First-principles data

Task: estimate the r2SCAN+rVV10 with HSE06 band edges result for a boron subarsenide (10-11)/RbO (011) stack.
Answer: valence band offset Ev(B6As) − Ev(RbO) -1.22 eV and conduction band offset Ec(B6As) − Ec(RbO) -1.33 eV

Q: What does r2SCAN+rVV10 with HSE06 band edges give for Cmcm DyCl3(001) on Fd-3m ZnGa2O4(100) (remark: 4f levels left out)?
A: The valence band offset Ev(DyCl3) − Ev(ZnGa2O4) is 0.613 eV and the conduction band offset Ec(DyCl3) − Ec(ZnGa2O4) is 0.978 eV.

Q: What does r2SCAN+rVV10 with HSE06 band edges give for P42/mnm TiO2(110) on C2/m AlWO4(20-1)?
A: The valence band offset Ev(TiO2) − Ev(AlWO4) is -0.794 eV and the conduction band offset Ec(TiO2) − Ec(AlWO4) is 0.251 eV.

Q: What does r2SCAN+rVV10 with HSE06 band edges give for Fm-3m Xe(111) on F-43m InP(111)B, fit 3?
A: The valence band offset Ev(Xe) − Ev(InP) is -3.31 eV and the conduction band offset Ec(Xe) − Ec(InP) is 2.28 eV.

Task: estimate the r2SCAN+rVV10 with HSE06 band edges result for a tin disulfide (0001)/hafnium disulfide (0001) stack.
Answer: valence band offset Ev(SnS2) − Ev(HfS2) -0.468 eV and conduction band offset Ec(SnS2) − Ec(HfS2) -0.0306 eV

Task: estimate the r2SCAN+rVV10 with HSE06 band edges result for a tellurium (10-10)/potassium hexachloroplatinate (111) stack.
Answer: valence band offset Ev(Te) − Ev(K2PtCl6) 2.64 eV and conduction band offset Ec(Te) − Ec(K2PtCl6) 0.123 eV

Task: estimate the r2SCAN+rVV10 with HSE06 band edges result for a calcium iodide (0001)/beryllium oxide (10-10) stack.
Answer: valence band offset Ev(CaI2) − Ev(BeO) 1.43 eV and conduction band offset Ec(CaI2) − Ec(BeO) -3.88 eV

Task: estimate the r2SCAN+rVV10 with HSE06 band edges result for a tetraindium triselenide (010)/Ba2ZnN2 (001) stack.
Answer: valence band offset Ev(In4Se3) − Ev(Ba2ZnN2) -0.234 eV and conduction band offset Ec(In4Se3) − Ec(Ba2ZnN2) -0.794 eV

Task: estimate the r2SCAN+rVV10 with HSE06 band edges result for an InGaP2 (112) [zincblende (110)]/lanthanum fluoride selenide (10-12) stack.
Answer: valence band offset Ev(InGaP2) − Ev(LaSeF) 0.937 eV and conduction band offset Ec(InGaP2) − Ec(LaSeF) 0.270 eV

Q: What does r2SCAN+rVV10 with HSE06 band edges give for a rubidium chloride (110)/zirconium disulfide (0001) stack, lattice match 2?
A: The valence band offset Ev(RbCl) − Ev(ZrS2) is -0.344 eV and the conduction band offset Ec(RbCl) − Ec(ZrS2) is 4.28 eV.

Task: estimate the r2SCAN+rVV10 with HSE06 band edges result for Pm-3m RbAu(110) on C2/m Ga2O3(100).
Answer: valence band offset Ev(RbAu) − Ev(Ga2O3) 3.78 eV and conduction band offset Ec(RbAu) − Ec(Ga2O3) -0.212 eV

Q: What does r2SCAN+rVV10 with HSE06 band edges give for a rubidium iodide (100)/aluminum tantalate (010) stack?
A: The valence band offset Ev(RbI) − Ev(AlTaO4) is 1.33 eV and the conduction band offset Ec(RbI) − Ec(AlTaO4) is 0.950 eV.

Q: What does r2SCAN+rVV10 with HSE06 band edges give for a bismuth telluride (0001)/magnesium fluoride (100) stack?
A: The valence band offset Ev(Bi2Te3) − Ev(MgF2) is 6.17 eV and the conduction band offset Ec(Bi2Te3) − Ec(MgF2) is -3.20 eV.

Q: What does r2SCAN+rVV10 with HSE06 band edges give for a thallium iodide (010)/rhombohedral alumina (01-12) stack?
A: The valence band offset Ev(TlI) − Ev(Al2O3) is 2.36 eV and the conduction band offset Ec(TlI) − Ec(Al2O3) is -3.59 eV.

Task: estimate the r2SCAN+rVV10 with HSE06 band edges result for a lanthanum copper oxyselenide (101)/rhombohedral alumina (0001) stack.
Answer: valence band offset Ev(LaCuOSe) − Ev(Al2O3) 3.80 eV and conduction band offset Ec(LaCuOSe) − Ec(Al2O3) -1.77 eV

Q: What does r2SCAN+rVV10 with HSE06 band edges give for a boron subarsenide (10-11)/copper tantalum sulfide (110) stack?
A: The valence band offset Ev(B6As) − Ev(Cu3TaS4) is -0.459 eV and the conduction band offset Ec(B6As) − Ec(Cu3TaS4) is 0.0855 eV.

Task: estimate the r2SCAN+rVV10 with HSE06 band edges result for P21/c La2Si2O7(001) on R-3m RbErO2(10-11) (remark: 4f levels left out).
Answer: valence band offset Ev(La2Si2O7) − Ev(RbErO2) -1.15 eV and conduction band offset Ec(La2Si2O7) − Ec(RbErO2) 0.708 eV

Q: What does r2SCAN+rVV10 with HSE06 band edges give for a ScAlN2 (010) [wurtzite (10-10)]/tantalum oxynitride (100) stack?
A: The valence band offset Ev(ScAlN2) − Ev(TaON) is 2.21 eV and the conduction band offset Ec(ScAlN2) − Ec(TaON) is 3.34 eV.

Task: estimate the r2SCAN+rVV10 with HSE06 band edges result for a zinc selenide (100)/calcium sulfide (100) stack.
Answer: valence band offset Ev(ZnSe) − Ev(CaS) 0.881 eV and conduction band offset Ec(ZnSe) − Ec(CaS) -0.173 eV

Q: What does r2SCAN+rVV10 with HSE06 band edges give for Fm-3m Mg2Ge(111) on P63/mmc WSe2(0001)?
A: The valence band offset Ev(Mg2Ge) − Ev(WSe2) is 1.14 eV and the conduction band offset Ec(Mg2Ge) − Ec(WSe2) is 0.143 eV.

Q: What does r2SCAN+rVV10 with HSE06 band edges give for a scandium aluminate (100)/Si2CN4 (100) stack?
A: The valence band offset Ev(ScAlO3) − Ev(Si2CN4) is -1.32 eV and the conduction band offset Ec(ScAlO3) − Ec(Si2CN4) is -0.551 eV.

Q: What does r2SCAN+rVV10 with HSE06 band edges give for a germanium (110)/titanium cobalt antimonide (110) stack?
A: The valence band offset Ev(Ge) − Ev(TiCoSb) is 0.388 eV and the conduction band offset Ec(Ge) − Ec(TiCoSb) is -0.341 eV.

Task: estimate the r2SCAN+rVV10 with HSE06 band edges result for a ferroelectric orthorhombic zirconia (210)/copper gallium sulfide (101) stack.
Answer: valence band offset Ev(ZrO2) − Ev(CuGaS2) -3.30 eV and conduction band offset Ec(ZrO2) − Ec(CuGaS2) 0.0214 eV

Q: What does r2SCAN+rVV10 with HSE06 band edges give for a CaAgP (10-10)/Li2CeP2 (0001) stack?
A: The valence band offset Ev(CaAgP) − Ev(Li2CeP2) is 1.26 eV and the conduction band offset Ec(CaAgP) − Ec(Li2CeP2) is -0.0342 eV.